formula; system; functional; remark; result
HfCp2Cl2 adsorbed on bare α-MoO3(010); coverage 0.77 per nm², intact; r2SCAN+rVV10; "not checked against measurements; the gap nearly closes, so it's sensitive to the cell and method"; adsorption energy (negative if bound) -0.59 eV
rock-salt MgO with 5 Be for Mg in 16 formula units; one quasi-random cell, stress-free, space group P1, pseudocubic axes a ≤ b ≤ c, single domain at 0 K and fixed strain; r2SCAN+rVV10 with PBEsol's Born charges and ε∞; "not checked against measurements; r2SCAN+rVV10 misses the rise in permittivity seen in real (Be,Mg)O films"; "permittivity between fields of ±1 MV/cm (along a) 14.0; polarization induced by 1 MV/cm (along a, in the stiffer sense) 1.08 μC/cm²; energy density stored at 1 MV/cm (along a, in the stiffer sense) 0.52 J/cm³; polarization induced by 1 MV/cm (along a, in the softer sense) 1.22 μC/cm²; energy density stored at 1 MV/cm (along a, in the softer sense) 0.63 J/cm³"